{"compound": "Ru2NiCuAl4", "space_group": "I4mm", "system": "(100) surface, 4.0 Å film", "method": "SevenNet-0 (machine-learned potential)", "specific surface energy [J m-2]": 1.6}
{"compound": "PtB", "space_group": "I4/mmm", "system": "(100) facet, film thickness 7.6 Å", "method": "PET-MAD-S 1.6 (machine-learned potential)", "specific surface energy [J m-2]": 2.2}
{"compound": "Hg3S2Se", "space_group": "P3m1", "system": "(11-20) facet, film thickness 6.3 Å", "method": "DFT (PBEsol)", "specific surface energy [J m-2]": 0.3}
{"compound": "Sc2SbTe", "space_group": "P63/mmc", "system": "(11-20) facet, film thickness 8.2 Å", "method": "HSE12s", "remark": "doubtful: it includes the strain energy of another functional's geometry", "specific surface energy [J m-2]": 0.9}